Computed values

Task: estimate the r²SCAN+U result for monoclinic FeAsO₄ (space group P2₁/c, #14).
Answer: u_rms(Fe) along a at 298 K 0.078 Å, u_rms(Fe) along b at 298 K 0.076 Å, rms vibrational amplitude of iron in the c direction at 298 K 0.075 Å, u_rms(As) along a at 298 K 0.073 Å, u_rms(As) along b at 298 K 0.066 Å and rms vibrational amplitude of arsenic in the c direction at 298 K 0.076 Å

Task: estimate the HSE06 with spin–orbit coupling result for p-type transport in tetragonal Ba₂Zn₃As₂O₂ (space group I4/mmm, #139).
Answer: highest power factor normalised by the relaxation time at room temperature with a Seebeck coefficient of magnitude no less than 100 microvolts per K 5.4 ×10¹⁰ W/(m K² s) and highest power factor normalised by the relaxation time at 600 K with a Seebeck coefficient of magnitude no less than 100 microvolts per K 22 ×10¹⁰ W/(m K² s)

Q: What does r²SCAN+rVV10 give for rock-salt EuTe (space group Fm-3m)?
A: The magnetic moment per atom is 3.50 μB per atom.

Q: What does r²SCAN+U give for the O 1s XPS peak of VO₂(A) (space group P4/ncc, #130)?
A: The binding energy with respect to the top of the valence band is 529.32 eV.